Computed values

CrMoPt2Ni12 (No. 65) by SevenNet-l3i5 (machine-learned potential) -> formation energy from the elements -0.09 eV atom⁻¹
CsPSSe2 (No. 71) by SCAN+rVV10 -> me* 1.06 mₑ